{"compound": "isolated neutral Co–Cu diatomic system", "system": "lowest electronic state found, positive if the Cu end is positive", "method": "scalar-relativistic r²SCAN", "dipole moment (0.25 Å apart) [D]": -0.09, "dipole moment (0.3 Å apart) [D]": -2.48, "dipole moment (0.35 Å apart) [D]": -1.02, "dipole moment (0.4 Å apart) [D]": -0.47, "dipole moment (0.45 Å apart) [D]": -1.24, "dipole moment (0.5 Å apart) [D]": -0.48}
{"compound": "RhBe", "space_group": "Pm-3m", "measured": "a = 2.739 Å (CsCl type, X-ray diffraction)", "method": "DFT (PBEsol)", "lattice constant a [Å]": 2.753}
{"compound": "a-In-Zn-O (cation ratio In:Zn = 1:3)", "system": "O atom (bonded to 3 In and 1 Zn; 2.53 Å from the defect) at an O vacancy (charge +2; the missing O was bonded to 2 In and 1 Zn; nearest metals In at 2.3 Å, Zn at 2.3 Å, In at 2.7 Å, Zn at 2.8 Å and Zn at 2.9 Å)", "method": "LAK on r²SCAN geometries", "remark": "such values missed their lab check; a learned potential made the glass", "quadrupole coupling C_Q of ¹⁷O [MHz]": 1.83}
{"compound": "reaction cyclo[CH(SiCl2)CHCHCHCH]* → cyclo[CH(SiCl)CHCHCHCH]* + Cl* on Si-terminated TiSi(210) (axes b < c < a)", "method": "r²SCAN+rVV10//rev-vdW-DF2", "remark": "not checked against measurements", "reaction energy (each species adsorbed separately) [eV]": -0.11}
{"compound": "α-quartz silica", "space_group": "P3221", "system": "O_i-Ge_Si associate, charge +1, spin 1/2, about C1 symmetry, nucleus: Si with 4 O at 1.61 to 1.64 Å, 3.22 Å from the atom with the most spin", "method": "HSE06 hybrid DFT", "remark": "the isotropic part lacks core polarization", "principal ²⁹Si hyperfine value (smallest in size) [MHz]": 0.01, "principal ²⁹Si hyperfine value (middle in size) [MHz]": 0.02, "principal ²⁹Si hyperfine value (largest in size) [MHz]": -1.07}
{"compound": "amorphous InGaZnO4 (cooled at 3 K/ps)", "system": "O atom (bonded to 2 In and 1 Zn; to 2 In, 1 Ga and 1 Zn without the defect; 1.54 Å from the defect) at interstitial H (charge -1; as a hydroxyl; nearest metals Ga at 2.4 Å, Ga at 2.4 Å, Zn at 2.5 Å, In at 3.1 Å and In at 3.2 Å)", "method": "r2SCAN meta-GGA", "remark": "such values missed their lab check; a learned potential made the glass; metals trap two of the electrons, and in HSE06 such forms are almost never as stable as charge +1; includes a lasting rearrangement of the glass", "quadrupole coupling C_Q of ¹⁷O [MHz]": -2.49, "field-gradient asymmetry η": 0.76}
{"compound": "Au", "space_group": "Fm-3m", "system": "Y on Au's site at the intrinsic stacking fault on (111), relative to its site in the bulk", "method": "RPBE on rescaled r²SCAN geometries (VASP)", "remark": "not checked against measurements", "site energy (1.2 Å from the fault's middle, in hexagonal stacking) [eV]": -0.028, "site energy (3.6 Å from the fault's middle, in cubic stacking) [eV]": -0.023}
{"compound": "cleavage of chlorine from surface-bound Al(CH3)BrCl, with Al(CH3)Br and Cl both staying adsorbed, on Al3Ta(110) terminated by aluminum", "method": "optB88-vdW//rev-vdW-DF2", "remark": "this method puts whole depositions too far uphill", "reaction energy (each species adsorbed separately) [eV]": 0.47}
{"compound": "ZnS", "space_group": "F-43m", "system": "intrinsic stacking fault on (111), under 2% tensile biaxial strain in the plane", "method": "LDA on r²SCAN geometries", "step in an electron's potential energy across the fault (going towards the cation face) [eV]": 0.032}
{"compound": "diamond-cubic germanium", "space_group": "Fd-3m", "system": "V_Ge-V_Ge associate, at the measured lattice, charge -3, spin 1/2, about C1 symmetry, nucleus: Ge with 3 Ge at 2.48 to 2.50 Å, 3.34 Å from the atom with the most spin", "method": "r²SCAN on HSE06 geometries", "remark": "probably depends on the cell's size; sensitive to the k-mesh; rough, as it's sensitive to the k-mesh; the isotropic part lacks core polarization", "isotropic ⁷³Ge hyperfine coupling a [MHz]": -30.8, "axial ⁷³Ge hyperfine coupling b (A∥ = a + 2b) [MHz]": -1.47}
{"compound": "Mn at the Σ13 (320)[001] symmetric tilt grain boundary in fcc Cu", "system": "substituting for Cu, 4.34 solute atoms per nm²", "method": "PBEsol + Landauer transport", "remark": "the same calculation in r2SCAN missed its lab check on pure metals' clean boundaries; what a magnetic solute adds depends strongly on the functional; may not be converged", "specific resistance added to the clean boundary's [fΩ m²]": 0.153, "specific resistance [fΩ m²]": 0.268, "mean electron reflection probability [%]": 23.8, "Landauer conductance per area [×10¹⁵ S/m²]": 0.8882}
{"compound": "Si0.5Ge0.5(100)-(2×1):H with one H per dimer atom", "system": "Mo atom (in Cl2HMoO; bonded to O, H and 2 Cl, and to Ge of the surface) of reacted MoO2Cl2 (split into Cl2HMoO (with H from the slab, on Ge) and O (on Si)), coverage 0.82 per nm²", "method": "r²SCAN ΔSCF on r²SCAN+rVV10 geometries", "remark": "its lab check passed, but had no case like this; one random arrangement of the alloy; its calibration, in a metal, may not carry over; other products may be lower; less sure, as electrons probably drifted into a level that the hole pulls down; less sure for a transition metal in a compound", "core-level Mo 3d5/2 binding energy (from the vacuum level of the adsorbate-free surface, calibrated to one measured line) [eV]": 235.26}
{"compound": "NiSi2", "system": "(553) surface, fluorite structure, unreconstructed, terrace ending in a whole Si-Ni-Si layer, vicinal to (111), third lowest-energy edge termination in PBEsol at midway chemical potentials, whose least coordinated atom is Si with 4 neighbours, with 1 more Si atom per period than the crystal and its terraces would have", "method": "r²SCAN+rVV10 on rescaled PBEsol geometries", "remark": "not checked against measurements", "work function [eV]": 4.93}
{"compound": "wurtzite GaN", "space_group": "P63mc", "system": "Cr on Ga's site, net spin 3 μB at charge 0 and 4 μB at charge -1", "method": "HSE06 hybrid DFT", "remark": "such values missed their lab check", "emission width at 0 K (hole capture at charge -1) [eV]": 0.49}
{"compound": "the first transition state in the aqueous cleavage of the Si-O bond of Si(OH)2F-OSiH3 (a cluster model of SiO2) by F⁻ with NH4⁺", "system": "3 further explicit waters, etchant at 1 mol/L, its parts already together, associative path; at this point: Si-F forms", "method": "ωB97M-V/SMD//B3LYP-D4", "Si-O Wiberg bond order (bond to the leaving group)": 0.72, "intrinsic atomic orbital charge on the central Si [e]": 1.96, "intrinsic atomic orbital charge on the leaving O [e]": -1.02, "Si-F Wiberg bond order (forming bond)": 0.17}
{"compound": "gaseous Zr(NMe2)3(hmds)", "system": "hmds: bis(trimethylsilyl)amido", "method": "PBE0-D3(BJ)", "dipole moment [D]": 1.34, "HOMO energy [eV]": -5.79, "calculated HOMO-LUMO gap [eV]": 5.44, "zero-point energy [kJ/mol]": 1240.8, "standard entropy at 298 K [J/(mol K)]": 831, "harmonic wavenumber of the strongest infrared band [cm-1]": 881}